Calculations on ordered Ga2Si0.5Ge0.5Se in No. 82 with vdW-DF3-opt1 (remark: doubtful: it includes the strain energy of another functional's geometry) yield an alloy formation enthalpy from the I-42d parent compounds Ga2GeSe and Ga2SiSe of 0.429 meV per atom.